Simulation summary

HSE predicts that BiTiO4 (bismuth titanium oxide) [P-1] has a theoretical VBM–CBM gap of 2.0 eV.
TASK predicts that Rb3Au3P2 (rubidium gold phosphide) [R-3m] has a theoretical VBM–CBM gap of 2.1 eV.
HSE predicts that Li2CdO2 (lithium cadmium oxide) [P-3m1] has a theoretical VBM–CBM gap of 3.6 eV.
G0W0 with spin-orbit coupling predicts that Ca4Nb2O9 (calcium niobium oxide) [P21/c] has a theoretical VBM–CBM gap of 5.6 eV.
HSE predicts that NaInS2 [I-42d] has a theoretical VBM–CBM gap of 3.0 eV. When NaInS2 (R-3m) is measured, the band gap is 2.3 eV.
HSE predicts that La3BeCrS7 [P63] has a theoretical VBM–CBM gap of 2.2 eV.
DD-r2SCANH with spin-orbit coupling gives rubidium tetraperoxotantalate [I-42m] a theoretical VBM–CBM gap of 7.9 eV.
HSE predicts that Bi2 O11 Te4 [C2/c] has a theoretical VBM–CBM gap of 4.2 eV.